DFT results

Formula; Space group; Case; Method; Minimum W–Sb interatomic distance in charge state +1 [Å]; off-center displacement of W (charge state +1) [Å]; Minimum W–Sb interatomic distance in charge state 0 [Å]; off-center displacement of W (charge state 0) [Å]; Minimum W–Sb interatomic distance in charge state -1 [Å]; off-center displacement of W (charge state -1) [Å]
ordered Ga0.5Al0.5Sb; P-4m2, tetragonal; W replacing Ga, alloy with an ordered atomic arrangement; HSE06; 2.66; 0.04; 2.64; 0.01; 2.70; 0.07